| Compound | Symmetry | Theory | Result |
|---|---|---|---|
| Ag2BeSiS4 | #82 | r²SCAN | mean Bader basin volume (Ag) 20.6 Å³; mean Bader basin volume (Be) 2.0 Å³; mean Bader basin volume (Si) 5.8 Å³; mean Bader basin volume (S) 25.9 Å³ |
| C13H18N2O5 | #4 | r2SCAN+rVV10 | mean Bader basin volume (C) 8.0 Å³; mean Bader basin volume (H) 5.6 Å³; mean Bader basin volume (O) 16.1 Å³; mean Bader basin volume (N) 13.0 Å³ |
| Ba4Pd3Pt | Pmm2 | r²SCAN | mean Bader basin volume (Ba) 28.7 Å³; mean Bader basin volume (Pd) 31.4 Å³; mean Bader basin volume (Pt) 33.4 Å³ |
| C14H9Cu2N5S2 | P-1 | r2SCAN+rVV10 | mean Bader basin volume (Cu) 13.7 Å³; mean Bader basin volume (C) 10.0 Å³; mean Bader basin volume (N) 15.2 Å³; mean Bader basin volume (H) 5.5 Å³; mean Bader basin volume (S) 23.9 Å³ |
| Pb2Cu(BO3)2 | #14 | r2SCAN+U | mean Bader basin volume (Pb) 20.9 Å³; mean Bader basin volume (Cu) 11.0 Å³; mean Bader basin volume (B) 1.6 Å³; mean Bader basin volume (O) 13.9 Å³ |
| SrMgGa | #129 | r²SCAN | mean Bader basin volume (Sr) 23.4 Å³; mean Bader basin volume (Mg) 9.2 Å³; mean Bader basin volume (Ga) 50.6 Å³ |
| C32H22F2N6NiS4 | P-1 | r2SCAN+rVV10 | mean Bader basin volume (Ni) 14.5 Å³; mean Bader basin volume (C) 9.9 Å³; mean Bader basin volume (N) 19.1 Å³; mean Bader basin volume (H) 6.1 Å³; mean Bader basin volume (S) 28.0 Å³; mean Bader basin volume (F) 15.5 Å³ |
| NbPtTe5 | #63 | r2SCAN+rVV10 | mean Bader basin volume (Pt) 20.6 Å³; mean Bader basin volume (Nb) 14.7 Å³; mean Bader basin volume (Te) 32.3 Å³ |
| Fr2Li3GaO4 | #72 | r²SCAN | mean Bader basin volume (Fr) 33.2 Å³; mean Bader basin volume (Li) 3.1 Å³; mean Bader basin volume (Ga) 8.9 Å³; mean Bader basin volume (O) 17.8 Å³ |
| Ca2Cu3In5 | #36 | r²SCAN | mean Bader basin volume (Ca) 14.2 Å³; mean Bader basin volume (Cu) 19.2 Å³; mean Bader basin volume (In) 25.2 Å³ |
| K3FeOs2O9 | #164 | r2SCAN+U | mean Bader basin volume (K) 14.9 Å³; mean Bader basin volume (Fe) 7.7 Å³; mean Bader basin volume (Os) 9.8 Å³; mean Bader basin volume (O) 11.8 Å³ |
| CaMn3Ga4O12 | Im-3 | r2SCAN+U | mean Bader basin volume (Ca) 11.3 Å³; mean Bader basin volume (Mn) 8.6 Å³; mean Bader basin volume (Ga) 6.7 Å³; mean Bader basin volume (O) 11.3 Å³ |
| Cs2AgAu | #38 | r²SCAN | mean Bader basin volume (Cs) 43.2 Å³; mean Bader basin volume (Ag) 38.9 Å³; mean Bader basin volume (Au) 42.4 Å³ |
| Ta2RuPd | #123 | r²SCAN | mean Bader basin volume (Ta) 14.3 Å³; mean Bader basin volume (Ru) 17.1 Å³; mean Bader basin volume (Pd) 18.4 Å³ |
| Ba3ScBi3 | #64 | r2SCAN+rVV10 | mean Bader basin volume (Ba) 32.8 Å³; mean Bader basin volume (Sc) 13.9 Å³; mean Bader basin volume (Bi) 60.9 Å³ |
| K2CaCdAs2 | #115 | r2SCAN+rVV10 | mean Bader basin volume (K) 23.9 Å³; mean Bader basin volume (Ca) 14.3 Å³; mean Bader basin volume (Cd) 24.7 Å³; mean Bader basin volume (As) 43.8 Å³ |
| Y2PdSn6 | #65 | r²SCAN | mean Bader basin volume (Y) 17.3 Å³; mean Bader basin volume (Pd) 20.6 Å³; mean Bader basin volume (Sn) 28.3 Å³ |
| RbSm(CO3)2 | #15 | r²SCAN | mean Bader basin volume (Rb) 25.1 Å³; mean Bader basin volume (Sm) 15.1 Å³; mean Bader basin volume (C) 3.2 Å³; mean Bader basin volume (O) 15.7 Å³ |
| Mg5Pt2Ag | #55 | r²SCAN | mean Bader basin volume (Mg) 6.1 Å³; mean Bader basin volume (Pt) 37.8 Å³; mean Bader basin volume (Ag) 31.2 Å³ |
| Na2ZnCl2F2 | C2/m | r²SCAN | mean Bader basin volume (Na) 9.0 Å³; mean Bader basin volume (Zn) 9.7 Å³; mean Bader basin volume (Cl) 30.6 Å³; mean Bader basin volume (F) 15.3 Å³ |
| PdTeSe4 | #12 | r2SCAN+rVV10 | mean Bader basin volume (Pd) 18.5 Å³; mean Bader basin volume (Te) 29.7 Å³; mean Bader basin volume (Se) 25.3 Å³ |
| La4Co3O10 | #42 | r2SCAN+U | mean Bader basin volume (La) 17.7 Å³; mean Bader basin volume (Co) 7.2 Å³; mean Bader basin volume (O) 11.6 Å³ |
| Sr2MnPdO6 | #166 | r2SCAN+U | mean Bader basin volume (Sr) 16.4 Å³; mean Bader basin volume (Mn) 6.5 Å³; mean Bader basin volume (Pd) 10.3 Å³; mean Bader basin volume (O) 12.4 Å³ |
| RbLu(SO4)2 | #13 | r²SCAN | mean Bader basin volume (Rb) 26.1 Å³; mean Bader basin volume (Lu) 11.4 Å³; mean Bader basin volume (S) 3.5 Å³; mean Bader basin volume (O) 15.5 Å³ |